compound & symmetry & method & result \\
\hline
rhombohedral Pt$_2$Bi$_3$ & R$\bar{3}$c & r²SCAN+rVV10 & ⟨q$_{Bader}$⟩(Pt) -0.82 e; ⟨q$_{Bader}$⟩(Bi) 0.55 e \\
orthorhombic FeSO$_3$ & Pnma & HSE06 hybrid DFT & calculated energy gap 3.96 eV \\